Calculated properties

At the HSE06 level, Si on C's site next to interstitial F in 4H-SiC (P63mc) (on the quasi-cubic site of C, net spin 0 μB at charge +3 and 1 μB at charge +2) (remark: one charge is never the lowest (negative U); from an extrapolated curve; such barriers missed their lab check, and real ones can be far lower) shows a Marcus barrier for conduction-band electron capture by the +3 charge state of 0.07 eV and a Marcus barrier height for hole trapping at the defect with charge +2 of 0.03 eV.
According to r²SCAN, zincblende Zn0.67Mg0.33O with 2.08% Ce and 2.08% charge-compensating vacancies on the cation sublattice (fully relaxed, single Zn30Mg16CeO48 SQS) (remark: not checked against measurements) has an energy relative to the wurtzite phase of 31.0 meV per formula unit.
At the LAK on r2SCAN geometries level, an O atom (neighbours Zn at 2.00 Å (which has 3 O), Zn at 2.02 Å (4 O), In at 2.11 Å (4 O), In at 2.31 Å (6 O); 2.66 Å from the defect) at an O vacancy (charge 0; the missing O was bonded to 2 In and 2 Zn; nearest metals In at 1.8 Å, Zn at 1.8 Å, Zn at 2.5 Å, In at 2.7 Å and Zn at 3.1 Å) in amorphous In-Zn oxide (In:Zn = 1:2) (remark: such values missed their lab check; a learned potential made the glass) shows a C_Q(¹⁷O) of -1.65 MHz and an electric-field-gradient (EFG) asymmetry η of 0.37.
According to a collision-limit estimate on r2SCAN-D4//PBE0-D3(BJ), the gas-phase reaction Ir(C5Me5)(chd) → Ir(C5Me5) + chd (chd: 1,3-cyclohexadiene) (remark: not checked against measurements) has a log10 of the upper-bound first-order rate constant (s⁻¹) in the high-pressure limit at 200 °C of -27.2, a log10 of the upper-bound first-order rate constant (s⁻¹) in the high-pressure limit at 300 °C of -18.7 and a log10 of the upper-bound first-order rate constant (s⁻¹) in the high-pressure limit at 400 °C of -12.8.
According to HSE06 ΔSCF on r2SCAN+rVV10 geometries, a C atom (in a molecule with no bond to the surface; bonded to 2 O and C) of intact adsorbed CF3COOH on Si(100)-(2×1) slab with one OH at the same end of every dimer in a row and one H at the opposite end (θ = 0.85 nm⁻²) (remark: not checked against measurements; the surface is metastable, as it has a lower form; at best metastable, as a reacted form is lower; less sure, as electrons probably drifted into a level that the hole pulls down; a charge-transfer final state, so the main line may lie higher) has a C 1s core-level shift with respect to C bound to 2 O and another C in gaseous CF3COOH of -3.03 eV.
According to PBE0-D3(BJ)/SMD//B3LYP-D4 with no outer waters, the aqueous conversion of [Ti(C2H3O2)(H2O)5]²⁺ (pentagonal bipyramidal, doublet, ligand bound by 2 carboxyl O) to [Ti(C2H4O2)(OH)(H2O)4]²⁺ (octahedral, doublet, ligand bound by 1 carboxyl O, protonated at carboxyl O) (balanced by liquid water; ligand, in any protonation state: acetate) (remark: not checked against measurements) has a standard free energy change ΔG° at 25 °C of 13.9 kJ/mol.
According to r2SCAN + T-matrix and Boltzmann transport, Mn at the Zn position in ZnInGaO4 (R3m, no. 160) (orientationally averaged, ordered configuration, 1×10²⁰ cm⁻³ defects in the +1 charge state with 4 unpaired electrons each, without scattering by free carriers) (remark: this method missed its lab check on dopants that give free carriers; the defect's scattering is probably a little low; leaves out scattering by the defect's spin or reorientation; the real, disordered material conducts heat much less well) has a phonon thermal conductivity at 300 K with mean free paths limited to 20 nm by boundary scattering of 5.29 W m⁻¹ K⁻¹, a phonon thermal conductivity at 300 K with mean free paths limited to 100 nm by boundary scattering of 9.23 W m⁻¹ K⁻¹ and a phonon thermal conductivity at 300 K with mean free paths limited to 1000 nm by boundary scattering of 15.5 W m⁻¹ K⁻¹.
At the HISS level, Zr at the Ga position in GaP (spin state with total moment 0 μB for defect charge +1 and 1 μB for defect charge 0) (remark: such barriers missed their lab check, and real ones can be far lower) shows a Marcus barrier for conduction-band electron capture by the +1 charge state of 2.03 eV.